{"formula": "bare β-Si3N4(10-10)", "case": "C atom (bonded to 3 H and C) of intact adsorbed EtSH, coverage 0.76 per nm²", "xc": "PBEsol ΔSCF on r²SCAN+rVV10 geometries", "remark": "not checked against measurements", "C 1s BE shift referenced to C with 3 H and one C as bonded neighbours in ethanethiol vapour [eV]": 0.18}
{"formula": "ordered Hf0.5Zr0.5O2", "sg": "No. 7", "case": "La at the Zr position, N↑ − N↓ equivalent to 1 μB at q = 0 and 0 μB at q = -1", "xc": "DD-r²SCAN", "remark": "the same atoms are lower as another defect", "mass-weighted structural difference ΔQ = (Σ m_i ΔR_i²)^½ between charge states 0 and -1 [amu^½ Å]": 2.89, "largest shift in atomic position between the relaxed 0 and -1 charge states [angstrom]": 0.24}